First-principles data

MACE-MPA-0 (machine-learned potential) gives KSe<sub>3</sub>Cl (space group #160) an elastic constant C<sub>11</sub> of 3.71 GPa, an elastic constant C<sub>12</sub> of 49.46 GPa, an elastic constant C<sub>13</sub> of 2.85 GPa, an elastic constant C<sub>33</sub> of 23.85 GPa and an elastic constant C<sub>44</sub> of -13.47 GPa.